DFT results

With ωB97M-V/SMD//B3LYP-D4, we obtain for the second saddle point for aqueous scission of the Si-C bond in Si(OSiH3)(OH)2-CH3 by the NH2O⁻ anion (low-k SiCOH cluster model) (3 further explicit waters, etchant at 1 mol/L, associative path; at this point: Si-C breaks and H transfer) a bond order (Wiberg) of the Si–C linkage to the departing fragment of 0.21, an IAO partial charge of the central Si of 1.86 e and a net atomic charge of the leaving C from IAO population analysis of -1.02 e. With ωB97M-V/SMD//B3LYP-D4, we obtain for the first transition state in the aqueous cleavage of the Si-C bond of SiF3-CH2CH2SiH3 (a cluster model of SiC or SiCO) by HF2⁻ (3 further explicit waters, etchant at 1 mol/L, associative path; at this point: Si-F forms) a bond order (Wiberg) of the Si–C linkage to the departing fragment of 0.80, an IAO partial charge of the central Si of 1.97 e, a net atomic charge of the leaving C from IAO population analysis of -0.74 e and a forming-bond Si–F Wiberg index of 0.18.